zinc-blende InP [F-43m], Si on In's site next to interstitial H, charge 0, atom: Si with 1 H at 1.53 Å and 4 P at 2.30 to 2.82 Å, part of the defect
functional: HSE06 ΔSCF on r2SCAN geometries
remark: such values missed their lab check; one k-point can split like atoms by about 0.3 eV; the frozen core may make Si's shifts 10 to 20% too large
Si 2p binding energy minus that of silicon substituting for indium in charge state +1: -0.71 eV

1.5% biaxially compressed SiO2/Si(001), Si atom (bonded to 3 Si at 2.34 to 2.40 Å; 3.5 Å from the defect's centre; 7.6 Å into the Si from the interface) at a Si vacancy (charge -2; 7.7 Å into the Si from the interface) in a stack
functional: HSE06 ΔSCF
remark: atoms' shifts narrowly missed their lab check; one small model of the interface; the frozen core made Si's shifts 12% too large in test molecules
ΔEB(Si 2p) referenced to the mean EB inside the Si without the defect: -1.06 eV

HfO2/SiO2 dielectric stack on the (001) surface of Si0.75Ge0.25 constrained in plane to the Si lattice constant, Si atom (bonded to 2 O at 1.62 to 1.63 Å and 2 Ge at 2.36 Å; bonded to the added O; 0.4 Å into the Si0.75Ge0.25 from the Si0.75Ge0.25/SiO2 interface at the channel's lower face) at a Si dangling bond (backed by two Ge and one O) with added OH (charge 0; 0.4 Å into the amorphous SiO2 from the Si0.75Ge0.25/SiO2 interface at the channel's lower face) in a stack
functional: PBEsol ΔSCF on HSE06 geometries
remark: atoms' shifts narrowly missed their lab check; one small model of the interface; the alloy is an ordered stand-in; the frozen core made Si's shifts 12% too large in test molecules
Si 2p BE shift (reference: mean line position inside defect-free Si0.75Ge0.25): 1.40 eV
Si 2p initial-state shift with respect to the average binding energy in the interior of the Si0.75Ge0.25 without the defect: 0.70 eV
Si 2p CLS, final-state term (zero at the mean line inside defect-free Si0.75Ge0.25): 0.70 eV

TiN(001)/a-SiO2/TiN(001) MIM structure with 1.7 added oxygen atoms per nm², Si atom (bonded to 2 O at 1.66 to 1.76 Å, 1 N at 1.93 Å and 1 Ti at 2.56 Å; 2.9 Å from the defect's centre; 2.0 Å into the amorphous SiO2 from the electrode's outer plane) at H on O's site (2.0 Å into the amorphous SiO2 from the electrode's outer plane) in a stack
functional: r2SCAN ΔSCF
remark: atoms' shifts narrowly missed their lab check; one small model of the interface; the shift's zero is unsure by a few tenths of an eV; the frozen core made Si's shifts 12% too large in test molecules
Si 2p binding energy minus its average over sites 3 to 5.5 Å from the metal in amorphous SiO2 without the defect: -2.15 eV